{"formula": "cubic LaAlO3 (110)/BiFeO3 (11-20) heterointerface", "xc": "r2SCAN+rVV10 with HSE06 band edges", "VBM of LaAlO3 relative to BiFeO3 [eV]": -0.837, "CBM of LaAlO3 relative to BiFeO3 [eV]": 0.652}
{"formula": "hexagonal MoS2 (0001)/SiO2 (101) (P41212) heterointerface", "xc": "r2SCAN+rVV10 with HSE06 band edges", "VBM of MoS2 relative to SiO2 [eV]": 3.66, "CBM of MoS2 relative to SiO2 [eV]": -2.45}
{"formula": "InBr (010)/Bi2Te3 (0001) heterointerface", "xc": "r2SCAN+rVV10 with HSE06 band edges", "VBM of InBr relative to Bi2Te3 [eV]": 0.821, "CBM of InBr relative to Bi2Te3 [eV]": 1.87}
{"formula": "AlAs (110)/SiO2 (100) (P41212) heterointerface", "xc": "r2SCAN+rVV10 with HSE06 band edges", "VBM of AlAs relative to SiO2 [eV]": 2.65, "CBM of AlAs relative to SiO2 [eV]": -2.92}